Calculations on zinc on the lithium site in LiSr3SbO6 (No. 167) (substitution level 1/4) with PBE+D3 (remark: doubtful: it includes the strain energy of another functional's geometry) yield a substitution energy of 3.78 eV.